Computed values

third intermediate in the aqueous cleavage of the Si-N bond of SiF3-N(SiH3)2 (a cluster model of silicon nitride) by HF2⁻ with NH4⁺, 3 further explicit waters, etchant at 1 mol/L, its parts already together, associative path; at this point: adduct by ωB97M-V/SMD//B3LYP-D4 → Si-N Wiberg bond order (bond to the leaving group) 0.41, intrinsic atomic orbital charge on the central Si 1.98 e, intrinsic atomic orbital charge on the leaving N -1.10 e
Si(OH)3-NHCH3 cluster model of SiCN at the second transition state of silicon–nitrogen bond scission by HF2⁻ in aqueous medium, 3 further explicit waters, etchant at 1 mol/L, associative path; at this point: Si-N breaks by ωB97M-V/SMD//B3LYP-D4 → Si-N Wiberg bond order (bond to the leaving group) 0.16, intrinsic atomic orbital charge on the central Si 1.95 e, intrinsic atomic orbital charge on the leaving N -0.66 e
third intermediate in the aqueous cleavage of the Si-N bond of Si(NH2)F2-NHSiH3 (a cluster model of silicon nitride) by F⁻, 3 further explicit waters, etchant at 1 mol/L, associative path; at this point: adduct by ωB97M-V/SMD//B3LYP-D4 → Si-N Wiberg bond order (bond to the leaving group) 0.77, intrinsic atomic orbital charge on the central Si 1.90 e, intrinsic atomic orbital charge on the leaving N -1.20 e, Si-O Wiberg bond order (new bond) 0.74
the third intermediate in the aqueous cleavage of the Si-N bond of Si(NH2)2F-NHSiH3 (a cluster model of silicon nitride) by HF, 4 further explicit waters, etchant at 1 mol/L, associative path; at this point: adduct by ωB97M-V/SMD//B3LYP-D4 → Si-N Wiberg bond order (bond to the leaving group) 0.65, intrinsic atomic orbital charge on the central Si 1.84 e, intrinsic atomic orbital charge on the leaving N -1.20 e, Si-O Wiberg bond order (new bond) 0.55
the first transition state in the aqueous cleavage of the Si-N bond of Si(OH)3-NHBH2 (a cluster model of SiBN) by water, 3 further explicit waters, in pure water, associative path; at this point: Si-O forms and 2 H transfers by ωB97M-V/SMD//B3LYP-D4 → Si-N Wiberg bond order (bond to the leaving group) 0.65, intrinsic atomic orbital charge on the central Si 1.84 e, intrinsic atomic orbital charge on the leaving N -0.94 e, Si-O Wiberg bond order (forming bond) 0.51
first transition state for Si-N bond cleavage in the silicon nitride cluster model Si(NHSiH3)2(OH)-NHSiH3 by NH3 in water, 3 further explicit waters, etchant at 1 mol/L, associative path; at this point: Si-N forms by ωB97M-V/SMD//B3LYP-D4 → Si-N Wiberg bond order (bond to the leaving group) 0.45, intrinsic atomic orbital charge on the central Si 1.74 e, intrinsic atomic orbital charge on the leaving N -0.93 e, Si-N Wiberg bond order (forming bond) 0.17
the third intermediate in the aqueous cleavage of the Si-N bond of Si(NHSiH3)(NH2)2-NHSiH3 (a cluster model of silicon nitride) by HF with H3O⁺, 3 further explicit waters, etchant at 1 mol/L, its parts already together, associative path; at this point: adduct by ωB97M-V/SMD//B3LYP-D4 → Si-N Wiberg bond order (bond to the leaving group) 0.64, intrinsic atomic orbital charge on the central Si 1.75 e, intrinsic atomic orbital charge on the leaving N -1.18 e
first transition state in the aqueous cleavage of the Si-N bond of Si(OH)F2-NHSiH3 (a cluster model of silicon nitride) by HF with H3O⁺, 3 further explicit waters, etchant at 1 mol/L, its parts already together, associative path; at this point: Si-F forms and 2 H transfers by ωB97M-V/SMD//B3LYP-D4 → Si-N Wiberg bond order (bond to the leaving group) 0.82, intrinsic atomic orbital charge on the central Si 1.98 e, intrinsic atomic orbital charge on the leaving N -1.20 e, Si-F Wiberg bond order (forming bond) 0.18
first intermediate in the aqueous cleavage of the Si-N bond of Si(NH2)2-NH in the ring Si(NH2)2NH(SiH2NH) (a cluster model of silicon nitride) by HF with H3O⁺, 3 further explicit waters, etchant at 1 mol/L, its parts already together, associative path; at this point: adduct by ωB97M-V/SMD//B3LYP-D4 → Si-N Wiberg bond order (bond to the leaving group) 0.64, intrinsic atomic orbital charge on the central Si 1.76 e, intrinsic atomic orbital charge on the leaving N -1.15 e, Si-F Wiberg bond order (new bond) 0.56
third transition state in the aqueous cleavage of the Si-N bond of Si(NH2)3-NHSiH3 (a cluster model of silicon nitride) by HF with H3O⁺, 3 further explicit waters, etchant at 1 mol/L, its parts already together, associative path; at this point: 2 H transfers by ωB97M-V/SMD//B3LYP-D4 → Si-N Wiberg bond order (bond to the leaving group) 0.69, intrinsic atomic orbital charge on the central Si 1.76 e, intrinsic atomic orbital charge on the leaving N -1.19 e
the fourth transition state in the aqueous cleavage of the Si-N bond of Si(NH2)2F-NHSiH3 (a cluster model of silicon nitride) by water (helped by H3PO4), 3 further explicit waters, etchant at 1 mol/L, associative path; at this point: 2 H transfers by ωB97M-V/SMD//B3LYP-D4 → Si-N Wiberg bond order (bond to the leaving group) 0.62, intrinsic atomic orbital charge on the central Si 1.80 e, intrinsic atomic orbital charge on the leaving N -1.16 e
fourth intermediate in the aqueous cleavage of the Si-N bond of Si(NH2)2F-NHSiH3 (a cluster model of silicon nitride) by water (helped by HF), 3 further explicit waters, etchant at 1 mol/L, associative path; at this point: adduct by ωB97M-V/SMD//B3LYP-D4 → Si-N Wiberg bond order (bond to the leaving group) 0.67, intrinsic atomic orbital charge on the central Si 1.81 e, intrinsic atomic orbital charge on the leaving N -1.20 e
TS3 for Si–N cleavage in SiF3-NH2 (Si3N4 cluster model) by OH⁻ in water, 3 further explicit waters, etchant at 1 mol/L, associative path; at this point: H transfer by ωB97M-V/SMD//B3LYP-D4 → Si-N Wiberg bond order (bond to the leaving group) 0.56, intrinsic atomic orbital charge on the central Si 1.98 e, intrinsic atomic orbital charge on the leaving N -0.91 e
third intermediate in the aqueous cleavage of the Si-N bond of Si(NH2)2(OH)-N(SiH3)2 (a cluster model of silicon nitride) by HF2⁻, 3 further explicit waters, etchant at 1 mol/L, associative path; at this point: adduct by ωB97M-V/SMD//B3LYP-D4 → Si-N Wiberg bond order (bond to the leaving group) 0.39, intrinsic atomic orbital charge on the central Si 1.78 e, intrinsic atomic orbital charge on the leaving N -1.12 e, Si-F Wiberg bond order (new bond) 0.54
second intermediate in the aqueous cleavage of the Si-N bond of Si(NH2)3-N(SiH3)2 (a cluster model of silicon nitride) by acid hydrolysis with H3O⁺, 3 further explicit waters, etchant at 1 mol/L, associative path; at this point: adduct by ωB97M-V/SMD//B3LYP-D4 → Si-N Wiberg bond order (bond to the leaving group) 0.67, intrinsic atomic orbital charge on the central Si 1.73 e, intrinsic atomic orbital charge on the leaving N -1.34 e, Si-O Wiberg bond order (new bond) 0.77
second transition state in the aqueous cleavage of the Si-N bond of Si(NH2)2(OH)-NHSiH3 (a cluster model of silicon nitride) by two HF, 3 further explicit waters, etchant at 1 mol/L, its parts already together, associative path; at this point: 3 H transfers by ωB97M-V/SMD//B3LYP-D4 → Si-N Wiberg bond order (bond to the leaving group) 0.76, intrinsic atomic orbital charge on the central Si 1.82 e, intrinsic atomic orbital charge on the leaving N -1.19 e
fifth intermediate in the aqueous cleavage of the Si-N bond of SiF3-N(SiH3)2 (a cluster model of silicon nitride) by NH2O⁻, 3 further explicit waters, etchant at 1 mol/L, associative path; at this point: adduct by ωB97M-V/SMD//B3LYP-D4 → Si-N Wiberg bond order (bond to the leaving group) 0.34, intrinsic atomic orbital charge on the central Si 1.92 e, intrinsic atomic orbital charge on the leaving N -1.10 e
the second intermediate in the aqueous cleavage of the Si-N bond of Si(NH2)2(OH)-NHSiH3 (a cluster model of silicon nitride) by HF2⁻ with NH4⁺, 3 further explicit waters, etchant at 1 mol/L, its parts already together, associative path; at this point: adduct by ωB97M-V/SMD//B3LYP-D4 → Si-N Wiberg bond order (bond to the leaving group) 0.80, intrinsic atomic orbital charge on the central Si 1.84 e, intrinsic atomic orbital charge on the leaving N -1.18 e, Si-F Wiberg bond order (new bond) 0.49
intermediate in the aqueous cleavage of the Si-N bond of Si(NH2)3-NH2 (a cluster model of silicon nitride) by H2SO4, 3 further explicit waters, etchant at 1 mol/L, its parts already together, associative path; at this point: adduct by ωB97M-V/SMD//B3LYP-D4 → Si-N Wiberg bond order (bond to the leaving group) 0.45, intrinsic atomic orbital charge on the central Si 1.73 e, intrinsic atomic orbital charge on the leaving N -0.76 e, Si-O Wiberg bond order (new bond) 0.58
first transition state for Si-N bond cleavage in the silicon nitride cluster model Si(NH2)3-NH2 by H2SO4 in water, 3 further explicit waters, etchant at 1 mol/L, its parts already together, associative path; at this point: Si-O forms by ωB97M-V/SMD//B3LYP-D4 → Si-N Wiberg bond order (bond to the leaving group) 0.58, intrinsic atomic orbital charge on the central Si 1.75 e, intrinsic atomic orbital charge on the leaving N -0.79 e, Si-O Wiberg bond order (forming bond) 0.24
second intermediate in the aqueous cleavage of the Si-N bond of SiH(NH2)2-NHSiH3 (a cluster model of hydrogen-rich nitride or polysilazane) by acid hydrolysis with H3O⁺, 3 further explicit waters, etchant at 1 mol/L, associative path; at this point: adduct by ωB97M-V/SMD//B3LYP-D4 → Si-N Wiberg bond order (bond to the leaving group) 0.70, intrinsic atomic orbital charge on the central Si 1.51 e, intrinsic atomic orbital charge on the leaving N -1.14 e, Si-O Wiberg bond order (new bond) 0.56
fourth intermediate in the aqueous cleavage of the Si-N bond of SiF3-N(SiH3)2 (a cluster model of silicon nitride) by NH2O⁻, 3 further explicit waters, etchant at 1 mol/L, associative path; at this point: adduct by ωB97M-V/SMD//B3LYP-D4 → Si-N Wiberg bond order (bond to the leaving group) 0.54, intrinsic atomic orbital charge on the central Si 1.88 e, intrinsic atomic orbital charge on the leaving N -1.33 e
second intermediate in the aqueous cleavage of the Si-N bond of Si(NH2)3-N(CH3)SiH3 (a cluster model of SiCN) by water, 3 further explicit waters, in pure water, associative path; at this point: adduct by ωB97M-V/SMD//B3LYP-D4 → Si-N Wiberg bond order (bond to the leaving group) 0.40, intrinsic atomic orbital charge on the central Si 1.72 e, intrinsic atomic orbital charge on the leaving N -0.79 e, Si-O Wiberg bond order (new bond) 0.69
the first intermediate in the aqueous cleavage of the Si-N bond of Si(NHSiH3)3-NH2 (a cluster model of silicon nitride) by H2SO4, 3 further explicit waters, etchant at 1 mol/L, its parts already together, associative path; at this point: adduct by ωB97M-V/SMD//B3LYP-D4 → Si-N Wiberg bond order (bond to the leaving group) 0.42, intrinsic atomic orbital charge on the central Si 1.70 e, intrinsic atomic orbital charge on the leaving N -0.76 e, Si-O Wiberg bond order (new bond) 0.46